Q: What does PBEsol give for V$_{\mathrm{Rh}}^{0}$ in cubic Rh$_{3}$Sn$_{7}$ [Im$\bar{3}$m] (40-atom simulation cell, Sn-rich chemical potentials)?
A: The ΔE$_{f}$ is 0.89 eV.

Task: estimate the PBEsol+DMFT result for the (10-10) surface of Mn2Rh3Sb [P-3m1] (15.0 Å film).
Answer: calculated VBM–CBM gap 0.00 eV

Q: What does r2SCAN give for O$_{\mathrm{i}}^{0}$ in orthorhombic ScTeS [Cmcm] (36-atom supercell)?
A: The maximum displacement of a host atom from its unrelaxed position is 0.480 Å.

Task: estimate the SOGGA result for W substituting for Ca in CaYPd4In2 [P-6m2] (1 in 4).
Answer: DOS within ~0.4 eV of E$_{F}$ 0.560 states/eV per atom

Task: estimate the mBEEF result for Hf2Al2Si2C5 [R3m].
Answer: DOS within ~0.4 eV of E$_{F}$ 0.136 states/eV per atom

Q: What does PBEsol give for a thin film exposing the (001) face of MoIrAl (film thickness ca. 11 Å, Miller–Bravais indices {10-10} in the hexagonal parent, Ru substitution at the outermost Al positions)?
A: The DOS within ~0.2 eV of E$_{F}$ is 1.124 states/eV per atom, the degree of spin polarisation around E$_{F}$ is 1.59 % and the largest atomic spin magnetic moment is 0.522 Bohr magnetons.

Task: estimate the BEEF-vdW result for B$_{\mathrm{i}}^{0}$ in tetragonal Co$_{2}$Ge [P4/nmm] (24-atom simulation cell, Co-rich chemical potentials) (remark: doubtful: it includes the strain energy of another functional's geometry).
Answer: ΔE$_{f}$ 0.95 eV

Q: What does HSE06 give for the (100) surface of ZnTa2O6 [Imm2] (11.3 Å film)?
A: The calculated min. direct gap is 5.227 eV.
In the lab, bulk ZnTa2O6 (Pbcn) shows a band gap of 4.36 eV.